First-principles data

Compound; Symmetry; Case; Theory; Remark; Result
Mg-Rh-Al compound Mg₂RhAl₃; R-3m; -; r2SCAN; -; enthalpy of formation -0.46 eV atom⁻¹
Y-Ni-Zn compound Y₂NiZn₇; P-4m2; neutral native Zn interstitial (Znᵢ), supercell of 30 atoms; r2SCAN; -; electronic density of states near the Fermi level (within about 0.4 eV) 0.509 states/eV per atom
SrZn₂GeSi (100) surface; I4mm; film thickness 4.3 Å; r2SCAN; -; "average nearest-neighbor distance 2.616 Å; vertical distance between the film's topmost and bottommost nuclei 2.206 Å; shortest interatomic distance 2.449 Å"
ordered Hg₀.₆Zn₀.₄Te (100) surface; C2; film thickness 5.0 Å; HSE06; -; computed VBM–CBM gap 2.52 eV
Ta3MnSe8; Imm2; P substituting for Se (site 4 of 4), 1 in 16; r²SCAN+rVV10; not the ground state; "electronic density of states near the Fermi level (within about 0.4 eV) 0.387 states/eV per atom; DOS spin polarization near EF -16.50 %; total spin moment per cell 7.166 Bohr magnetons; highest spin moment of any atom 3.211 Bohr magnetons"
lanthanum ruthenium antimonide LaRu₂Sb₂; -; (101) film, ca. 8 Å thick, in the ordered crystal's own setting, outermost Sb sites occupied by Bi; MS0; -; electronic density of states near the Fermi level (within about 0.2 eV) 0.657 states/eV per atom
scandium tin telluride Sc₅SnTe₅; C2/m; -; r2SCAN; -; "unit cell dimension a 13.12 Å; cell parameter along the b axis 5.883 Å; unit cell dimension c 8.275 Å; mass per unit volume 5.377 g/cm³; average nearest-neighbor distance 2.909 Å; conventional unit cell angle β 108.4 deg"
Ca-Mg-Al compound Ca₅Mg₄Al; P4/mmm; -; PET-OMat-S (machine-learned potential); -; "Voigt–Reuss–Hill shear modulus 14.41 GPa; E_VRH 36.56 GPa; elastic constant C11 34.51 GPa; elastic constant C12 23.95 GPa; elastic constant C13 21.73 GPa; elastic constant C33 33.39 GPa"
Cd₈S₂Se₅Te; Cm; neutral Se vacancy (V(Se)) (site 5 of 5), supercell of 32 atoms; HSE06; -; "computed widest band gap in the vicinity of the Fermi level 1.506 eV; computed HOMO-LUMO energy gap ΔEHL 1.506 eV"
Ga₆S₆Te₂Se; C2/m; -; HSE06+D3(BJ); -; computed VBM–CBM gap 0.00 eV
Rh-Cu compound Rh₃Cu; I4/mmm; neutral Cu antisite on the Rh site (Cu(Rh)) (site 1 of 2), supercell size: 32 atoms, chemical potential limit: Cu-rich; PBEsol; -; energy of formation 0.56 eV
ordered NbAs₀.₂₅P₀.₇₅; Cm; As-site Si (Si(As)) (site 2 of 2), substitution level 1/4; r2SCAN; -; "unit cell dimension a 15.29 Å; cell parameter along the b axis 3.381 Å; unit cell dimension c 11.98 Å; avg. dopant–NN distance (6 neighbors) 2.586 Å; relative variation of the volume per atom -0.246 %"